Computed values

According to PET-OMat-S (machine-learned potential), Au₂InSn (Cm, No. 8) has an E_f of -0.2 eV/atom.
At the r2SCAN+D3(BJ) level, BiAsSe₂Te (R3̄m, No. 166) shows a volume of 27 Å^3/atom.
According to vdW-DF-cx, alpha-PbO2-type MgH₂ (+0.8% strain applied along the [010] axis) has a directionally averaged hole effective mass (harmonic mean) of 1.211 m_0.
At the DFT (PBEsol) level, KBaP (F4̄3m, No. 216) shows a B_0 of 27 GPa.